cyclo[CH(Si)CHCHCHCH] adsorbate on the Si-terminated PtSi(011) facet (axes b < a < c) was studied in rev-vdW-DF2, where its shortest Si–Pt bond length between adsorbate and surface equals 2.48 Å, its shortest Si(adsorbate)–Si(surface) bond length equals 2.62 Å, its shortest C–Si bond length between adsorbate and surface equals 1.97 Å, its length of the Si–C bond in the adsorbed state equals 1.96 Å and its r$_{max}$(C–C), adsorbate-internal bonds equals 1.57 Å.

Si2H6 adsorbed on bare Pt(111) (coverage 0.94 per nm², reacted: split into 2 × SiH (on Pt) and 4 × H (on Pt), 4 Si-H and 1 Si-Si bonds opened) was studied in r2SCAN+rVV10, where its shortest bond from adsorbate Si to surface Pt equals 2.25 Å and its shortest bond from adsorbate H to surface Pt equals 1.73 Å.